Simulation summary

Calculations on a neutral nickel monovacancy in nickel disilicide (NiSi<sub>2</sub>) [#225] (24-site supercell) with r²SCAN yield a mean outward shift of the defect site's first shell of neighbours of -0.077 Å and a largest shift of a host atom of 0.150 Å. With r²SCAN, we obtain for a neutral P-on-Al antisite (site 3 of 6) in Al2PAs [P3m1] (48-atom cell) a mean outward shift of the defect site's first shell of neighbours of 0.053 Å and a largest shift of a host atom of 0.058 Å. With GGA-PBEsol, we obtain for a neutral copper antisite on the zinc site in copper zinc sulfide (CuZnS<sub>2</sub>) [#156] ((0001)-oriented, in-plane biaxial strain of +2%, supercell size 36 atoms) a mean outward shift of the defect site's first shell of neighbours of -0.063 Å and a largest shift of a host atom of 0.079 Å. With GGA-PBE, we obtain for a neutral hafnium monovacancy in HZO (HfZrO<sub>4</sub>) [#88] (24-site supercell) a mean outward shift of the defect site's first shell of neighbours of 0.268 Å and a largest shift of a host atom of 0.357 Å. Calculations on a neutral Ni vacancy in Co3NiGeSi3 [R3] (32-atom cell) with GGA-PBEsol yield a mean outward shift of the defect site's first shell of neighbours of -0.042 Å and a largest shift of a host atom of 0.114 Å. With GGA-PBE, we obtain for a neutral In vacancy (site 1 of 4) in In4Al3GaSe12 [R3] (40-atom cell) a mean outward shift of the defect site's first shell of neighbours of -0.124 Å and a largest shift of a host atom of 0.346 Å. Calculations on a neutral hafnium monovacancy in AlB2-type hafnium diboride ((0001)-oriented, in-plane biaxial strain of +1.6%, supercell size 24 atoms) with GGA-PBEsol yield a mean outward shift of the defect site's first shell of neighbours of -0.005 Å and a largest shift of a host atom of 0.016 Å. Calculations on a neutral Se vacancy (site 3 of 3) in Al2Se3 [Cc] (30-atom cell) with r²SCAN yield a mean outward shift of the defect site's first shell of neighbours of 0.090 Å and a largest shift of a host atom of 1.221 Å.